Computed values

* Y4PSe2O (space group P2/m, No. 10): r2SCAN meta-GGA avg. NN distance at the O site (6 neighbors) 2.566 Å
* Sn6S2OTe3 (space group C2/m, No. 12): r2SCAN meta-GGA avg. NN distance at the O site (6 neighbors) 2.666 Å